## BeZn4SeTe4 in Imm2, no. 44
DFT (PBEsol) results
bulk modulus B: 54 GPa